zinc-blende Ge$_{0.5}$Si$_{0.5}$, Co$_{Si}$, ordered host, defect in charge state 0, spin 2S = 1 by HSE06 (remark: rough, as its electronic state depends on the k-points) → smallest eigenvalue of the on-site force-constant matrix of Co 8.8 eV/Å², intermediate principal on-site spring constant k$_{mid}$ of cobalt 8.8 eV/Å², on-site force constant of Co along the stiffest direction 11.6 eV/Å²
reaction SiOCH3* → CH3O* + Si* on Si-terminated ZrSi2(021) (axes c < a < b) by optB88-vdW//rev-vdW-DF2 (remark: not checked against measurements) → ΔE$_{r}$ (each adsorbed species calculated separately) -0.47 eV
WO$_{2}$Cl$_{2}$ + Ga(CH$_{3}$)$_{3}$ → WO$_{2}$(CH$_{3}$)Cl + Ga(CH$_{3}$)$_{2}$Cl (gas-phase ligand exchange) by ωB97X-D3(BJ) → r(W–Cl) of the reacting bond in the first reactant 2.25 Å, Mayer bond order of the reacting W-Cl bond in the first reactant 1.09, atomic charge of W in the first reactant from Hirshfeld population analysis 0.78 e, r(Ga-C) for the reacting bond of reactant 2 1.97 Å, MBO of the reacting Ga–C bond in reactant 2 1.03, net atomic charge of Ga in the second reactant from Hirshfeld analysis 0.52 e
amorphous InGaZnO_x (In/Ga/Zn molar ratio 2/3/1), In atom (bonded to 5 O; to 4 O without the defect; 2.80 Å from the defect) at interstitial H (charge -1; as a hydroxyl; nearest metals Ga at 2.3 Å, In at 2.8 Å, In at 2.8 Å, In at 2.9 Å and Ga at 2.9 Å) by r2SCAN (remark: such values missed their lab check, which had only other elements; a learned potential made the glass; metals trap two of the electrons, and in HSE06 such forms are almost never as stable as charge +1; includes a lasting rearrangement of the glass) → indium-115 quadrupolar coupling C_Q -301 MHz, η$_{Q}$ 0.08
HCO adsorbed on Ir(111) precovered with 2.5 Me-amd per nm², 1.61 nm² cell, Me-amd: N,N'-dimethylacetamidinate by rev-vdW-DF2 (remark: this method missed its lab check on clean surfaces; the clean surface's cell may differ in width) → change in adsorption energy relative to the clean surface (positive = weaker binding) 0.01 eV
Si dangling-bond defect of the Si_2O≡Si type near the interface of Al$_{2}$O$_{3}$ on Si(001), 0.6 Å into the Si from interface 2, the lower (001) face of Si against Al2O3, total charge 0, reaction: Si-H + HF → Si-F + H2 by r2SCAN (remark: one path at one site in one model; r2SCAN's zero-point terms may not suit the hybrids; only H's modes are counted, with one too many at the saddle; not checked against measurements) → vibrational zero-point term in the forward activation barrier for ¹H -0.017 eV, zero-point energy of the transition state minus that of the reactant state, with deuterium -0.012 eV, zero-point correction to the reverse barrier with hydrogen 0.090 eV, ZPE correction to the reverse activation energy (D) 0.064 eV, ΔZPE of reaction for H -0.107 eV, zero-point energy contribution to ΔE of reaction, with deuterium -0.076 eV
Sn diffusing along the (11$\bar{2}$2)[1$\bar{1}$00] STGB of hcp Ru by r2SCAN (remark: this method missed its lab check) → relative energy of substitutional Sn, referenced to the most stable Sn state there 0.00 eV, energy of the Sn_Ru–v_Ru pair above the most favourable Sn configuration there 1.80 eV
bare monoclinic HfO2(-111), Co atom (bonded to 7 C, and to Hf of the surface) of intact adsorbed CoCp(CO)2, coverage 0.76 per nm² by r2SCAN ΔSCF on r2SCAN+rVV10 geometries (remark: its lab check passed, but had no case like this; its calibration, in a metal, may not carry over; less sure for a transition metal in a compound) → Co 2p3/2 BE (vs. E$_{vac}$ of the adsorbate-free surface, one-point calibration to experiment) 785.33 eV